DFT results

[DD-r2SCAN] aluminium arsenide, Si–vacancy complex (SiAl–VAs), lowest-energy structure taken separately for each charge (remark: not checked against measurements): relaxation volume in charge state 0 = -22.5 Å³, slope of the defect formation energy versus biaxial strain in the (001) plane (tensile positive) for charge state 0 = 115 meV/%, strain derivative of the defect formation energy for uniaxial stress along [110] (tensile strain positive), charge state 0, minimum over defect orientations = -4 meV/%, maximum ∂E_form/∂ε over orientations, uniaxial tension along [110] with lateral relaxation, charge state 0 = 117 meV/%
[DD-r2SCAN] diamond cubic Si [Fd-3m], Pt on Si's site next to interstitial Li, in its lowest form at each charge (remark: the spin is unsure): relaxation volume in charge state 0 = 4.3 Å³, (dE_f/dε_∥)_min over orientations, (001) biaxial strain, tension positive, q = 0 = -138 meV/%, upper bound over defect orientations of the formation energy change per unit tensile biaxial strain in the (001) plane, defect charge 0 = 18 meV/%, strain derivative of the defect formation energy for uniaxial stress along [110] (tensile strain positive), charge state 0, minimum over defect orientations = -107 meV/%, maximum ∂E_form/∂ε over orientations, uniaxial tension along [110] with lateral relaxation, charge state 0 = 19 meV/%
[DD-r2SCAN] hafnon (hafnium(IV) silicate), B–Y complex (BSi–YHf), lowest-energy structure taken separately for each charge (remark: not checked against measurements): relaxation volume for q = -1, E_F at the VBM = 2.7 Å³, V_rel (q = -1, E_F = CBM) = -1.2 Å³
[r2SCAN meta-GGA] monoclinic hafnium(IV) oxide, Nb–Sr complex (NbHf–SrHf), lowest-energy structure taken separately for each charge (remark: not checked against measurements): relaxation volume for q = -2, E_F at the VBM = 13.1 Å³, V_rel (q = -2, E_F = CBM) = 11.4 Å³